DFT results

HISS gives V_O with added N near the a-SiO<sub>2</sub>/a-InGaZnO<sub>4</sub> interface (d<sub>int</sub> = 3.1 Å (in a-InGaZnO<sub>4</sub>, from interface #2)) (remark: one site in one model; a metastable level in HSE06; the glass itself may hold the carrier; the defect moves or rebonds away from this site; includes a wider rearrangement of the stack; an unsure charge correction; its depth differs with its charge; the same calculation in HSE06 missed its lab check) a trap energy E<sub>T</sub> − E<sub>V</sub> for the +4/+3 transition, with respect to the a-InGaZnO<sub>4</sub> valence band of 3.43 eV.
DFT-HSE06 predicts that N-on-O substitutional defect near the amorphous Al<sub>2</sub>O<sub>3</sub>/amorphous InGaZnO<sub>4</sub> heterointerface (layer: amorphous Al<sub>2</sub>O<sub>3</sub>, distance from interface 2: 1.4 Å, bonded atoms: 3 Al) (remark: one site in one model; a metastable level; not converged with the cell's size; this method missed its lab check) has a trap energy E<sub>T</sub> − E<sub>V</sub> for the +2/+1 transition, with respect to the a-InGaZnO<sub>4</sub> valence band of 1.22 eV, a trap level (+2/+1) below E<sub>C</sub> of a-InGaZnO<sub>4</sub> of 1.41 eV, a trap energy E<sub>T</sub> − E<sub>V</sub> for the +2/+1 transition, with respect to the a-Al<sub>2</sub>O<sub>3</sub> valence band of 1.03 eV and a trap level (+2/+1) below E<sub>C</sub> of a-Al<sub>2</sub>O<sub>3</sub> of 4.40 eV.